We ran r²SCAN on barium dissolved at low concentration in hafnium aluminum nitride (Hf$_{3}$Al$_{3}$N) (Fd$\bar{3}$m, #227) (remark: it replaces Hf; with a chemical potential of -0.44 eV for the replaced atom) and found that its impurity solution energy relative to its pure element is 4.43 eV.

When the (102) surface of MgCd2ZnTe4 (I-4) (ending in Te over MgCd2ZnTe3, from the bulk band edges) is calculated with HSE06, the conduction band minimum below the vacuum level is 3.75 eV.